gaseous NEt3 (name: triethylamine) was studied in G0W0@ωB97X-D3(BJ)//ωB97X-D3(BJ), where its EB of occupied level 7 (numbered from the HOMO, degenerate levels grouped) equals 14.0 eV, its EB of occupied level 8 (numbered from the HOMO, degenerate levels grouped) equals 14.4 eV, its EB of occupied level 9 (numbered from the HOMO, degenerate levels grouped) equals 14.7 eV, its EB of occupied level 10 (numbered from the HOMO, degenerate levels grouped) equals 15.4 eV, its EB of occupied level 11 (numbered from the HOMO, degenerate levels grouped) equals 16.5 eV and its EB of occupied level 12 (numbered from the HOMO, degenerate levels grouped) equals 18.5 eV.
Within r2SCAN+rVV10, the Ar_i defect in α-molybdenum(VI) oxide [#62] is found to have an argon Bader net charge at a total defect charge of +2 of 0.04 e and an argon Bader net charge at a total defect charge of 0 of 0.03 e.
The reaction Si-H + H2S → Si-SH + H2 of one molecule with one Si-H bond in hydrogenated amorphous silicon (a-Si:H) containing 10% hydrogen (H12Si108 supercell) (averaged over 3 representative bonds) was studied in r2SCAN on r2SCAN+rVV10 geometries (remark: the same calculation in r2SCAN+rVV10 missed its lab check on reaction energies; a learned potential made the glass; some cells of the glass have a lower form), where its energy change on reaction (starting from the free gas and the empty glass, by-product lost to the gas phase, negative if energetically favoured) equals 0.12 eV.
Within HSE06 on r2SCAN geometries, an O atom (bonded to 2 Ga and 2 Zn; to 1 Ga and 2 Zn without the defect; 3.21 Å from the defect) at interstitial H (charge -1; as a hydroxyl; nearest metals Zn at 2.2 Å, Zn at 2.4 Å, Ga at 2.4 Å, Zn at 2.7 Å and Zn at 2.8 Å) in amorphous In-Ga-Zn-O (In:Ga:Zn = 1:3:6) (remark: such values missed their lab check; a learned potential made the glass; metals trap two of the electrons, and in HSE06 such forms are almost never as stable as charge +1; includes a lasting rearrangement of the glass) is found to have an oxygen-17 quadrupolar coupling C_Q of 1.53 MHz.
A La_Zr-F_O pair in ordered Hf0.5Zr0.5O2 [#7] (polar orthorhombic phase, Hf and Zr in alternate (001) planes, charge +1, spin 1/2, on the O site with 2 Hf and 1 Zr at a mean 2.11 Å, about C1 symmetry, nucleus: Hf with 7 O at 2.02 to 2.27 Å, 4.02 Å from the atom with the most spin) was studied in r2SCAN on HSE06 geometries (remark: a lower, rearranged state exists), where its spin-up minus spin-down electron count in the atom's Voronoi cell equals 0.007 electrons.
Within r2SCAN+rVV10, wurtzite Al0.67Sc0.33N with Mg on 4.17% of the cation sites and Hf on 4.17% of the cation sites (stress-free, one quasi-random Al28Sc16Hf2Mg2N48 cell, uniform polarization reversal through the layered hexagonal structure) (remark: not checked against measurements) is found to have an energy of the polarization-reversed state with respect to the starting state, for a fixed dopant arrangement of 6.9 meV per formula unit and a spontaneous polarization Ps (half the switched charge along c) of 103.8 μC/cm².
Within HSE06 hybrid DFT, tetragonal ZrO2 (P42/nmc) with cation sites 3.12% occupied by Mg and O sites 1.56% vacant for compensation and 1.56% vacant uncompensated (cell and ions relaxed to zero stress, single Zr31MgO62 SQS cell) (remark: not checked against measurements) is found to have a pseudocubic short-axis length of 5.071 Å, an intermediate axis length of the pseudocubic unit cell of 5.071 Å and a longest pseudocubic lattice parameter of 5.183 Å.
Within DLPNO-CCSD(T)/CBS//B3LYP-D4 plus ωB97M-V/SMD solvation, the reaction SiF3(Ge(SiH3)3) + H2O2 ⟶ SiF3(OGe(SiH3)3) + H2O (aqueous) (pure water as a continuum only, non-dissociated solutes at 1 mol/L) (remark: checked against only a few measurements) is found to have a reaction Gibbs energy ΔrG at 25 °C of -451.2 kJ/mol.
Pt substituted at the Ta position in non-crystalline Ru50Ta50 (mean value over the sites sampled) was studied in RPBE on r2SCAN geometries (remark: not checked against measurements; a learned potential made the glass; only 2 sites gave a value), where its energy of substitution with Pt and Ta chemical potentials taken from the bulk elements equals -0.34 eV.
An O atom (bonded to 1 In and 2 Ga; to 2 Ga and 1 Zn without the defect; 2.04 Å from the defect) at an O vacancy (charge +2; the missing O was bonded to 2 Ga and 2 Zn; nearest metals Ga at 2.1 Å, Zn at 2.2 Å, Zn at 2.3 Å, Ga at 2.4 Å and In at 3.4 Å) in InGaZnO4 (amorphous, quench rate = 3 K/ps) was studied in LAK on r2SCAN geometries (remark: such values missed their lab check; a learned potential made the glass; the sign means little, as η is near 1), where its oxygen-17 quadrupolar coupling C_Q equals 3.59 MHz.
A Si dangling bond (backed by three Si, a model of the Pb1 centre) near the interface of interface model 2 of SiO2 on Si(001) (1.1 Å into the Si from interface 2, total charge 0, reaction: Si• + HF → Si-F + H) was studied in HSE06 hybrid DFT (remark: one path at one site in one model; the released atom ends up bonded, not free; an end point may not be fully relaxed; the products have a lower arrangement; not checked against measurements), where its reverse barrier equals 1.42 eV and its ΔE_rxn equals -0.10 eV.
the reaction Al(N(CH3)2)3* → Al(N(CH3)2)2* + N(CH3)2* on Al/Ni-terminated NiAl(110) precovered with 2.4 dmap per nm² (1.64 nm² cell, dmap: 1-dimethylamino-2-propoxide) was studied in harmonic transition-state theory on rev-vdW-DF2 (remark: this method missed its lab check on clean surfaces' barriers; the surface itself rearranges; the layer rearranges into a higher form than its reference, and a lower one may exist; the layer has a lower arrangement that the search missed; may be too fast, as any rise to the separated fragments isn't counted), where its log10 of the forward rate constant in s⁻¹ at 200 °C equals 5.1, its log10 of the forward rate constant in s⁻¹ at 300 °C equals 6.6 and its log10 of the forward rate constant in s⁻¹ at 400 °C equals 7.6.